1. InGaZnO4 in the amorphous phase, O atom (bonded to 2 Ga and 1 Zn; 3.01 Å from the defect) at an O vacancy holding two H (charge 0; as two H on metals; the missing O was bonded to 1 In and 2 Ga; nearest metals Ga at 2.0 Å, Ga at 2.0 Å, In at 2.4 Å, Zn at 2.9 Å and Zn at 3.0 Å): HSE06 on r2SCAN geometries (remark: such values missed their lab check; a learned potential made the glass) ¹⁷O QCC (C_Q) 5.00 MHz
2. non-crystalline In–Ga–Zn oxide with [In]:[Ga]:[Zn] = 1:2:1, O atom (bonded to 1 In, 2 Ga and 1 Zn at 1.85 to 2.24 Å) (the higher in coupling of 2 such), quenched, defect-free, sample ID 1: r2SCAN with semicore states (remark: such values missed their lab check; a learned potential made the glass; the sign means little, as η is near 1) ¹⁷O QCC (C_Q) 2.85 MHz
3. non-crystalline In–Ga–Zn oxide with [In]:[Ga]:[Zn] = 2:1:1, O atom (bonded to 2 In and 1 Ga; 3.25 Å from the defect) at an O vacancy holding one H (charge +1; as H on metal; the missing O was bonded to 3 In and 1 Zn; nearest metals Zn at 1.9 Å, In at 2.1 Å, In at 2.5 Å, In at 2.6 Å and Zn at 3.5 Å): HSE06 on r2SCAN geometries (remark: such values missed their lab check; a learned potential made the glass) ¹⁷O QCC (C_Q) 4.46 MHz
4. amorphous In-Ga-Zn oxide (In:Ga:Zn = 5:1:3), O atom (bonded to 2 In and 1 Ga; 2.90 Å from the defect) at an O vacancy holding one H (charge +1; as H on metal; the missing O was bonded to 3 In and 1 Zn; nearest metals In at 1.9 Å, In at 2.5 Å, In at 2.5 Å, Zn at 2.6 Å and In at 3.3 Å): r²SCAN (remark: such values missed their lab check; a learned potential made the glass; includes a lasting rearrangement of the glass) ¹⁷O QCC (C_Q) 4.64 MHz, asymmetry parameter η of the electric field gradient tensor 0.39
5. non-crystalline In–Ga–Zn oxide with [In]:[Ga]:[Zn] = 2:2:1, O atom (bonded to 1 In, 2 Ga and 1 Zn; 2.36 Å from the defect) at interstitial H (charge +1; as a hydroxyl; nearest metals Ga at 2.4 Å, Zn at 2.5 Å, Ga at 2.5 Å, Ga at 2.8 Å and In at 2.9 Å): LAK on r2SCAN geometries (remark: such values missed their lab check; a learned potential made the glass; includes a lasting rearrangement of the glass) ¹⁷O QCC (C_Q) 3.81 MHz
6. amorphous In-Ga-Zn oxide (In:Ga:Zn = 3:1:2), O atom (bonded to 1 In, 1 Ga and 1 Zn at 1.85 to 2.08 Å) (the lower in coupling of 2 such), defect-free, quenched sample 6: LAK on r2SCAN geometries (remark: such values missed their lab check; a learned potential made the glass) ¹⁷O QCC (C_Q) 3.64 MHz
7. amorphous ternary oxide containing indium and zinc in a mole ratio of 1 to 3, O atom (bonded to 1 In and 3 Zn; 2.55 Å from the defect) at an O vacancy holding one H (charge -1; as H on metal; the missing O was bonded to 1 In and 3 Zn; nearest metals Zn at 1.5 Å, Zn at 2.0 Å, Zn at 2.1 Å, In at 2.1 Å and In at 3.5 Å): r²SCAN (remark: such values missed their lab check; a learned potential made the glass; it may ionize in a larger cell; metals trap two of the electrons, and in HSE06 such forms are almost never as stable as charge +1) ¹⁷O QCC (C_Q) 3.07 MHz, asymmetry parameter η of the electric field gradient tensor 0.57
8. non-crystalline In–Ga–Zn oxide with [In]:[Ga]:[Zn] = 1:1:2, O atom (bonded to 2 Ga and 1 Zn; 3.52 Å from the defect) at interstitial H (charge +1; as a hydroxyl; nearest metals Zn at 2.2 Å, Zn at 2.5 Å, Zn at 2.5 Å, In at 2.7 Å and Zn at 3.1 Å): r²SCAN (remark: such values missed their lab check; a learned potential made the glass) ¹⁷O QCC (C_Q) 4.54 MHz, asymmetry parameter η of the electric field gradient tensor 0.73
9. amorphous ternary oxide containing indium and zinc in a mole ratio of 1 to 1, O atom (bonded to 2 In and 1 Zn; 2.74 Å from the defect) at interstitial H (charge -1; as H on metal; nearest metals Zn at 1.7 Å, In at 1.8 Å, Zn at 2.7 Å, Zn at 2.8 Å and Zn at 2.8 Å): LAK on r2SCAN geometries (remark: such values missed their lab check; a learned potential made the glass; usually not the lowest form at this charge) ¹⁷O QCC (C_Q) 3.87 MHz
10. amorphous ternary oxide containing indium and zinc in a mole ratio of 5 to 1, O atom (bonded to 3 In and 1 Zn; to 3 In without the defect; 2.71 Å from the defect) at interstitial H (charge -1; as H on metal; nearest metals In at 1.9 Å, In at 2.0 Å, In at 2.7 Å, In at 2.9 Å and In at 3.4 Å): LAK on r2SCAN geometries (remark: such values missed their lab check; a learned potential made the glass; usually not the lowest form at this charge; includes a lasting rearrangement of the glass) ¹⁷O QCC (C_Q) 3.13 MHz
11. amorphous ternary oxide containing indium and zinc in a mole ratio of 1 to 5, O atom (bonded to 4 Zn; 3.59 Å from the defect) at an O vacancy holding one H (charge +1; as H on metal; the missing O was bonded to 1 In and 3 Zn; nearest metals Zn at 1.9 Å, Zn at 2.0 Å, In at 2.4 Å, Zn at 2.8 Å and Zn at 3.1 Å): r²SCAN (remark: such values missed their lab check; a learned potential made the glass) ¹⁷O QCC (C_Q) 3.05 MHz, asymmetry parameter η of the electric field gradient tensor 0.48